DFT results

[r²SCAN+rVV10] tetragonal (P42/nmc) ZrO2 with Al on 12.5% of the cation sites and F on 6.25% of the anion sites, stress-free, one quasi-random Zr28Al4O60F4 cell (remark: not checked against measurements; the tetragonal cell is distorted, and is tetragonal only on average): ⟨ε∞⟩ = 4.73
[harmonic transition-state theory on optB88-vdW//rev-vdW-DF2] the reaction SiHF3* → SiHF2* + F* on Si-terminated tetragonal WSi2(112) (remark: the same calculation in rev-vdW-DF2 missed its lab check on barriers): log10 of the forward rate coefficient in s⁻¹ at 200 °C = 2.9, log10 of the forward rate coefficient in s⁻¹ at 300 °C = 4.4, log10 of the forward rate coefficient in s⁻¹ at 400 °C = 5.5, log10 of the reverse reaction rate per site in s⁻¹ at unit coverages and 300 °C = -2.7, log10 of the reaction probability per gas-surface collision at 300 °C = -8.4
[r²SCAN with HSE06 band edges] ZnSe (zinc selenide), H_i, chemical potentials referenced to the elemental phases (remark: not checked against measurements): defect formation energy with EF halfway between the VBM and CBM = 1.32 eV, equilibrium charge state for a mid-gap Fermi level = 1 e
[DFT (r2SCAN)] TaSi2 (P6222), Ni on Si's site: partial charge on nickel from Bader analysis = -0.45 e, local magnetic moment on Ni = 0.0 μ_B, V_rel = 0.1 Å³, nearest Ni–Si separation = 2.44 Å, nearest Ni–Ta separation = 2.65 Å
[ωB97X-D3(BJ)] gaseous MgCl(NH2)⁻, doublet, anion of: amidochloromagnesium: interatomic distance d(Mg-Cl) = 2.320 Å, interatomic distance d(Mg-N) = 1.947 Å, angle Cl-Mg-N = 118 °
[rev-vdW-DF2//r²SCAN+rVV10] NMe3 adsorbed on amorphous HfO2 with 6.7 OH per nm², molecular adsorption, coverage 0.84 nm⁻² (remark: not checked against measurements; one small patch, and a learned potential made the glass): adsorption energy E_ads (negative = exothermic) = -1.00 eV
[transition-state theory on optB88-vdW//r²SCAN+rVV10] methylated amorphous SiO2 (a model of SiOCH), with 2.8 Si-CH3 and 1.4 OH per nm², tris(acetylacetonato)ruthenium adsorbed on a full inhibitor layer of acetic acid (bound by AcOH + OH* → C2H3O2* + H2O; 0.7 per nm²), 1.45 nm² cell, gas at 10 Pa (remark: not checked against measurements; crowded by its periodic images; one patch of a glass that a learned potential made; the slab may have a lower form; with estimated vibrations): log10 of the equilibrium fractional coverage of the molecular (non-dissociated) precursor state at 250 °C, ignoring its reactions = -2.5
[ωB97X-D3(BJ)] gaseous TaF5(C2H4), name: (ethylene)pentafluorotantalum: vibrational zero-point energy = 1.780 eV